Simulation summary

* Cd₃FeO₄ in Fmmm, no. 69: PET-OMat-S (machine-learned potential) (remark: not the ground state; doubtful: the cell and its end members may not have kept one structure) E_mix (ref. FeO and CdO, both P42/mmc) -3.550 meV atom⁻¹
* CdFeO₂ in I4₁22, no. 98: r²SCAN (remark: doubtful: the cell and its end members may not have kept one structure) E_mix (ref. FeO and CdO, both P42/mmc) -61.05 meV atom⁻¹